Simulation summary

Within r²SCAN, a C dangling bond (backed by three C, a C on a Si site of the top layer) with Sb in place of the C near the interface of SiO2 on the polar faces of 4H-SiC (model 4) (1.1 Å into the 4H-SiC from interface 1, the Si face, (0001), of 4H-SiC against SiO2) (remark: one site in one model; shallow levels aren't counted) is found to have a stable charge across the gap of 4H-SiC of 0.00 e.